First-principles data

| Compound | Symmetry | System | Functional | Net spin moment of the cell [μB] | Largest spin moment on one atom [μB] |
|---|---|---|---|---|---|
| CsRb3Cu2As2 | Pm | tin on the arsenic site (Sn_As) (9-fold site), 25% Sn | DFT-PBEsol | 1 | 0.128 |